1. Mg3MnRh4 (Pmmm), (010) surface: r²SCAN E_surf 1.79 J/m2
2. Cd2MgTe3 (Cc), (13-3) surface: r²SCAN E_surf 0.31 J/m2
3. FeTa2O6 (P42/mnm), (110) surface: r²SCAN E_surf 1.00 J/m2
4. β-Ga2Se3, (100) surface: r²SCAN (remark: may be polar) E_surf 0.47 J/m2
5. GeMg2N4Si (Pmn21), (010) surface: r²SCAN E_surf 1.54 J/m2
6. perovskite CaMnO3 (Pnma), (012) surface: r²SCAN+U E_surf 1.62 J/m2
7. Ga5Mg2 (I4/mmm), (100) surface: r²SCAN E_surf 0.79 J/m2
8. HfN2Y (R-3m), (10-14) surface: r²SCAN E_surf 1.41 J/m2
9. Na4O4Sn (P-1), (011) surface: r²SCAN+rVV10 E_surf 0.61 J/m2
10. Cs2In7Sb (P-4m2), (111) surface: r²SCAN+rVV10 E_surf 0.56 J/m2
11. La2ZnFeO6 (R-3), (20-25) surface: r²SCAN E_surf 1.04 J/m2
12. Au6LiMg8 (R-3), (12-32) surface: r²SCAN E_surf 0.90 J/m2
13. TcNi7 (Fm-3m), (110) surface: r²SCAN E_surf 2.45 J/m2
14. bcc SF6 (Im-3m), (111) surface: r²SCAN+rVV10 E_surf 0.08 J/m2
15. TiVW2 (Immm), (011) surface: r²SCAN E_surf 3.09 J/m2
16. ScHf5Si4 (Amm2), (011) surface: r²SCAN E_surf 2.09 J/m2
17. Cd2(SO4)(OH)2 (C2/c), (001) surface: r²SCAN E_surf 0.42 J/m2
18. Ag2In2S3Te (C2), (20-1) surface: r²SCAN+rVV10 E_surf 0.48 J/m2
19. Cd2SSe2Zn (Imm2), (010) surface: r²SCAN E_surf 0.38 J/m2
20. SZr2 (Pnnm), (310) surface: r²SCAN E_surf 1.49 J/m2
21. alpha-Si3Ta5 (I4/mcm), (211) surface: r²SCAN E_surf 2.52 J/m2
22. S2Sc3Si (Immm), (105) surface: r²SCAN E_surf 0.87 J/m2
23. Tl3VSe4 (I-43m), (110) surface: r²SCAN+rVV10 E_surf 0.28 J/m2
24. O12OsSc6 (R-3), (21-31) surface: r²SCAN E_surf 1.01 J/m2